crystal & symmetry & method & remark & refractive index at 589 nm & absorption index k at 589 nm & absorption index k at 193 nm \\
\hline
cubic Mn2CoGa & F-43m, cubic & r2SCAN & doubtful: two programs disagree under PBEsol & 3.047 & 2.639 & 1.909 \\